Within r2SCAN, V_O + NH near the interface of a-SiO₂ on a-InGaZnO₄ (model no. 2) (depth in a-SiO₂ = 5.7 Å, relative to interface 2) (remark: one site in one model; not checked against measurements) is found to have an E_bind (>0 = bound) relative to free NH•, charge 0 before and after of 7.15 eV, an energy gain upon attaching a gas-phase NH radical (E_F − E_VBM = 0 in amorphous InGaZnO₄) of 3.65 eV, a binding energy relative to an isolated NH radical (positive if bound) with the Fermi level at midgap of amorphous InGaZnO₄ of 5.16 eV and a NH binding energy E_b (vs. free radical, E_F at the a-InGaZnO₄ CBM, positive = bound) of 6.67 eV.